DFT-HSE06 run on tetragonal CaMg₂Cu₄(1 0 1) slab in I4/mcm, 11.1 Å thin film finished: electron work function = 3.58 eV
DFT-HSE06 run on NbMo3C4 in Fmm2 finished: electronic DOS in a window of about ±0.4 eV centered on the Fermi energy = 0.308 states/eV per atom
DFT-PBEsol run on Au7AgIn2Sb2 in I4/mmm, Bi substituting for Sb, 1 in 4 finished: ΔE_sub = 0.15 eV
DFT-r2SCAN run on hexagonal Y₃AgAl₃Ge₂(10-10) slab in P-62m, 12.1 Å thin film finished: mean nearest-neighbour distance = 2.755 Å, vertical distance between the film's topmost and bottommost nuclei = 10.96 Å, minimum atomic pair distance r_min = 2.641 Å
DFT-r2SCAN run on rhombohedral VRuCoSi₃ in R3m, neutral Co vacancy, 24-atom simulation cell finished: mean outward NN displacement Δr around the defect = 0.022 Å, maximum atomic displacement in the host lattice = 0.446 Å
DFT-r2SCAN run on orthorhombic Pt₆Cu₅As(0 0 1) slab in Immm, 11.8 Å thin film finished: mean nearest-neighbour distance = 2.569 Å, vertical distance between the film's topmost and bottommost nuclei = 10.36 Å, minimum atomic pair distance r_min = 2.503 Å
DFT (LDA) run on trigonal ScZrSi in P31m finished: electronic DOS in a window of about ±0.4 eV centered on the Fermi energy = 1.107 states/eV per atom
DFT-r2SCAN run on monoclinic Li₂ScMnS₄ in P2/m, neutral antisite Li on the Mn sublattice, vs. pure elements, 32 atoms/cell finished: E_f = 0.16 eV